Simulation summary

r2SCAN meta-GGA gives a Zn atom (bonded to 4 O; 3.81 Å from the defect) at an O vacancy (charge +2; the missing O was bonded to 1 Ga and 3 Zn; nearest metals Zn at 1.7 Å, Zn at 2.4 Å, Ga at 2.4 Å, Zn at 3.0 Å and Ga at 3.3 Å) in In-Ga-Zn oxide (amorphous, 1:1:2 metal atomic ratio) (remark: such values missed their lab check; a learned potential made the glass; includes a lasting rearrangement of the glass) a quadrupole coupling C_Q of ⁶⁷Zn of -13.5 MHz and a field-gradient asymmetry η of 0.24.
r2SCAN meta-GGA gives an In atom (bonded to 5 O; 3.85 Å from the defect) at interstitial H (charge -1; as H on metal; nearest metals Ga at 1.6 Å, Ga at 2.9 Å, In at 3.0 Å, Zn at 3.5 Å and Ga at 3.5 Å) in In-Ga-Zn oxide (amorphous, 3:2:1 metal atomic ratio) (remark: not checked against measurements; a learned potential made the glass; usually not the lowest form at this charge; without the cell's charged background, about 0.2 eV higher per unit of positive charge; with the core hole its sign may differ) an initial-state In 1s binding-energy shift (relative to its element's mean in the defect-free film) of 0.80 eV and an initial-state In 1s binding-energy shift (relative to the same atom without the defect) of -0.03 eV.
DFT-LDA gives Hf<sub>0.75</sub>Zr<sub>0.25</sub>O<sub>2</sub> (polar orthorhombic Pca2₁) doped with Sr on 3.12% of the cation sublattice and charge-balanced by vacancies on 1.56% of O sites (cell relaxed to zero stress, single Hf<sub>23</sub>Zr<sub>8</sub>SrO<sub>63</sub> SQS, all units switched together via the tetragonal structure) (remark: the same calculation in r2SCAN+rVV10 missed its lab check; real films switch at far lower fields) an intrinsic coercive field from the path's steepest slope (forward) of 12.3 MV/cm and an intrinsic coercive field from the path's steepest slope (backward) of 9.8 MV/cm.
RPBE//rev-vdW-DF2 predicts that the reaction Ir(C2H4)2(Cp)* → Ir(cyclo[CCHCHCHCH])(C2H4)2* + H* on Ir(211) (remark: an adsorbate's ring lies on the surface, and has nearly left its metal; the barrier may be far too high, as the path may not begin at the reactant's lowest pose; it probably has a faster way to split) has an activation barrier from the adsorbed reactant of 1.41 eV.
PBEsol on HSE06 geometries gives the C–C complex (C<sub>P</sub>–C<sub>P</sub>) in InP (charge +1, spin 1/2, about Cs symmetry, nucleus: In with 3 P at 2.56 to 2.63 Å and 1 In at 3.08 Å, 4.02 Å from the atom with the most spin) (remark: this charge is never the stable one; the isotropic part lacks core polarization) an isotropic ¹¹⁵In hyperfine coupling a of 384 MHz and an axial ¹¹⁵In hyperfine coupling b (A∥ = a + 2b) of 19.8 MHz.
HSE06 hybrid DFT gives a Ga vacancy near the interface of HfO2 on GaAs(110) (5.0 Å into the GaAs from interface 2, the lower (110) face of GaAs against HfO2, at a site bonded to 4 As) (remark: one site in one model; a metastable level; the defect moves or rebonds away from this site; a broken-symmetry spin state; this method missed its lab check) a transition level above valence band of GaAs (0/-1) of 0.27 eV, a transition level below conduction band of GaAs (0/-1) of 0.98 eV, a transition level above valence band of amorphous HfO2 (0/-1) of 3.44 eV and a transition level below conduction band of amorphous HfO2 (0/-1) of 2.12 eV.
harmonic transition-state theory on optB88-vdW//rev-vdW-DF2 gives RuOF4(ads) → RuF4(ads) + O(ads) on Ru(0001) at a CO precoverage of 7.9 nm⁻² (1.02 nm² cell) (remark: the same calculation in rev-vdW-DF2 missed its lab check on clean surfaces' barriers; may be too fast, as any rise to the separated fragments isn't counted) a log10 of the forward rate constant in s⁻¹ (200 °C) of 11.3, a log10 of the forward rate constant in s⁻¹ (300 °C) of 11.6, a log10 of the forward rate constant in s⁻¹ (400 °C) of 11.7 and a log10 of the reaction probability per collision from the gas (300 °C, if the layer doesn't block it) of 0.0.
r2SCAN meta-GGA predicts that a Hf atom occupying a Si lattice site (Hf<sub>Si</sub>) in tetragonal MoSi<sub>2</sub> (I4/mmm) (rich limits from the elemental reference phases or the onset of spontaneous vacancy formation, neglecting secondary compound phases) (remark: not checked against measurements; may not be converged with the cell's size) has a solution energy (Mo-rich, Hf from bulk Hf) of 0.99 eV and a solution energy (Si-rich, Hf from bulk Hf) of 1.69 eV.
r2SCAN on PBEsol geometries gives randomly placed Ir atoms on Ta sites in cubic Ta (Im-3m) (3.0 for every 100 atomic sites of the perfect crystal) a density of states at the Fermi level of 1.1 states/(eV atom).
HSE06 hybrid DFT gives interstitial O near the a-SiO<sub>2</sub>/a-InGaZnO<sub>4</sub> interface (model 2) (4.0 Å from interface 2 in the amorphous InGaZnO<sub>4</sub> layer, with 2 In and 1 Zn nearest neighbors at charge +1 versus 2 In and 1 Zn at charge -2) (remark: one site in one model; the glass itself may hold the carrier; the defect moves or rebonds away from this site; not converged with the cell's size; this method missed its lab check; includes rebonding) a mass-weighted displacement ΔQ between the charge states (0/-2) of 17.4 amu^½ Å.
transition-state theory on ωB97M-V//r2SCAN+rVV10 with a CCSD(T) cluster correction predicts that the reaction O-H* + O-SiI3* → (O)2SiI2* + HI (later ligand exchange; following O-H* + SiI4 → O-SiI3* + HI; the grafted Si is bonded to one O of the surface) on OH-covered a-SiO<sub>2</sub> with 4.1 OH nm⁻² (1.45 nm² surface cell) (remark: r2SCAN+rVV10 missed its lab check on barriers; one patch of a glass that a learned potential made) has a log10 of the rate constant of crossing the barrier in s⁻¹ (100 °C) of -6.7, a log10 of the rate constant of crossing the barrier in s⁻¹ (200 °C) of -2.8, a log10 of the rate constant of crossing the barrier in s⁻¹ (300 °C) of -0.3 and a log10 of the rate constant of crossing the barrier in s⁻¹ (400 °C) of 1.4.
rev-vdW-DF2 on r2SCAN+rVV10 geometries predicts that one Re atom on free-standing monolayer InSe with one Se vacancy in the upper face (remark: the same calculation in r2SCAN+rVV10 missed its lab check) has a binding energy (at its deepest site, against the free atom, positive if bound) of 5.57 eV, an energy relative to the free atom (at the transition state for passing through) of -2.92 eV, an energy relative to an adatom on the pristine sheet (at its deepest site) of -4.89 eV and an energy relative to an adatom on the pristine sheet (at the transition state for passing through) of -2.24 eV.